crystal  symmetry  case  functional  remark  result
NbSi<sub>2</sub>  P6<sub>2</sub>22  Mg substitutional on Si  RPBE on r2SCAN geometries  not checked against measurements  dissolution energy of Mg with elemental bulk Mg and Si as reference states 1.38 eV
W  Pm-3n  Be in an interstitial position  PBEsol on r2SCAN geometries  not checked against measurements  E<sub>sol</sub>(Be) vs. bulk Be 3.59 eV
V<sub>2</sub>N  P-31m  Cd substitutional on N, lowest-energy inequivalent site  r²SCAN  not checked against measurements  dissolution energy of Cd with bulk Cd and N<sub>2</sub> as reference states 9.60 eV
ZrSi2  Cmcm  Y on Zr's site, rich limits set by the pure elements or spontaneous vacancies, ignoring other compounds  PBEsol on r2SCAN geometries  not checked against measurements  heat of solution of bulk yttrium at the Zr-rich limit 0.51 eV; heat of solution of bulk yttrium at the Si-rich limit -1.77 eV
VN  P-6m2  Ni on N's site, rich limits set by the pure elements or spontaneous vacancies, ignoring other compounds  RPBE on r2SCAN geometries  not checked against measurements  heat of solution of bulk nickel at the V-rich limit 4.86 eV; heat of solution of bulk nickel at the N-rich limit 6.81 eV
Pd<sub>2</sub>Si  P-62m  Al substitutional on Pd, lowest-energy inequivalent site  r²SCAN  not checked against measurements  dissolution energy of Al with elemental bulk Al and Pd as reference states 0.49 eV
IrSi  Pnma  Cu substitutional on Si  r²SCAN  not checked against measurements  dissolution energy of Cu with elemental bulk Cu and Si as reference states 2.65 eV
Mo2N  I41/amd  Bi on Mo's site  PBEsol on r2SCAN geometries  not checked against measurements; the host's order may not be its lowest; the perfect host can distort, which makes this less sure; may not be converged with the cell's size  dissolution energy of Bi with elemental bulk Bi and Mo as reference states 3.81 eV
HfB<sub>2</sub>  P6/mmm  Re in an interstitial position  PBEsol on r2SCAN geometries  not checked against measurements; may not be converged with the cell's size; it pushes an atom of B off its site  E<sub>sol</sub>(Re) vs. bulk Re 12.18 eV
RuTi  Pm-3m  Be substitutional on Ru, rich limits from the elemental reference phases or the onset of spontaneous vacancy formation, neglecting secondary compound phases  PBEsol on r2SCAN geometries  not checked against measurements  heat of solution of bulk beryllium at the Ru-rich limit 1.44 eV; heat of solution of bulk beryllium at the Ti-rich limit -0.07 eV
Mo<sub>3</sub>Si  Pm-3n  Ta substitutional on Mo, rich limits from the elemental reference phases or the onset of spontaneous vacancy formation, neglecting secondary compound phases  PBEsol on r2SCAN geometries  not checked against measurements  heat of solution of bulk tantalum at the Mo-rich limit -0.20 eV; heat of solution of bulk tantalum at the Si-rich limit -0.69 eV
OsAl  Pm-3m  La substitutional on Os  optB86b-vdW on r2SCAN geometries  not checked against measurements  dissolution energy of La with elemental bulk La and Os as reference states 2.75 eV
amorphous Ru<sub>46</sub>W<sub>28</sub>N<sub>26</sub> with one added Mo atom  -  largest interstitial voids as initial sites, relaxed, arithmetic mean over sites  r²SCAN  not checked against measurements; a learned potential made the glass; an estimate, as the glass settled further at some sites  solution energy with bulk molybdenum as the reference state 0.32 eV
ZrC  Fm-3m  In substitutional on C  PBEsol on r2SCAN geometries  not checked against measurements  solution energy of In relative to bulk In and diamond 5.39 eV
WN  Pm-3m  K substitutional on W  r²SCAN  not checked against measurements  dissolution energy of K with elemental bulk K and W as reference states 7.59 eV
WSi<sub>2</sub>  I4/mmm  Nb substitutional on Si  r²SCAN  not checked against measurements; may not be converged with the cell's size  dissolution energy of Nb with elemental bulk Nb and Si as reference states 2.75 eV
amorphous Ta<sub>3</sub>N<sub>5</sub> with one added Mo atom  -  charge state +6, E<sub>F</sub> at midgap, averaged over the lowest-energy site of each cell  DD-PBE0 on r2SCAN geometries  not checked against measurements; a learned potential made the glass  dissolution energy with respect to a free Mo atom -8.69 eV
IrO2  P42/mnm  interstitial Os  r²SCAN  not checked against measurements; it pushes an atom of Ir off its site  E<sub>sol</sub>(Os) vs. bulk Os 5.60 eV
interstitial Ta in a-SiCN:H with 39 at.% H  -  charge state +1, E<sub>F</sub> at midgap, averaged over the lowest-energy site of each cell  DD-PBE0 on r2SCAN geometries  not checked against measurements; the glass is a bond-switching model  dissolution energy with respect to a free Ta atom -5.38 eV
WC  P-6m2  Cl bound to the W vacancy, Cl at W vacancy, 5 W and 5 C neighbours, host C displaced off lattice sites, vacancy formation included, Cl<sub>2</sub> gas and elemental W references  r2SCAN+rVV10 on rescaled r2SCAN geometries  not checked against measurements  E<sub>sol</sub> (no ZPE) 8.31 eV; solution energy with zero-point vibrational energy (ZPVE) evaluated at the r2SCAN level 8.36 eV
TiSi<sub>2</sub>  Fddd  Ir substitutional on Si  optB86b-vdW on r2SCAN geometries  not checked against measurements  dissolution energy of Ir with elemental bulk Ir and Si as reference states 0.93 eV
Nb<sub>4</sub>N<sub>3</sub>  I4/mmm  Mn in an interstitial position  optB86b-vdW on r2SCAN geometries  not checked against measurements  E<sub>sol</sub>(Mn) vs. bulk Mn 3.78 eV
non-crystalline Zr<sub>2</sub>Al<sub>2</sub>O<sub>7</sub>  -  one Ar atom, site of lowest insertion energy in one supercell, nearest atom of the unperturbed glass 2.23 Å from its center, tightest contact Ar–O 2.58 Å  rev-vdW-DF2 on r2SCAN+rVV10 geometries  not checked against measurements; a learned potential made the glass; bonds of the glass change  solution energy (relative to the free gas, negative if bound) 1.44 eV
HfC  Fm-3m  Ir in an interstitial position  r²SCAN  not checked against measurements; it pushes an atom of C off its site  E<sub>sol</sub>(Ir) vs. bulk Ir 8.11 eV